{"compound": "three-coordinate oxygen vacancy neighboring titanium in the polar HfO2 polymorph at a relative chemical potential Δμ(O) of −4 eV", "method": "VASP (HSE06 single points, Freysoldt)", "depth of the first electron [eV]": 2.88, "optical depth of the first electron [eV]": 3.84, "correlation energy U [eV]": 0.706, "binding energy [eV]": 0.463}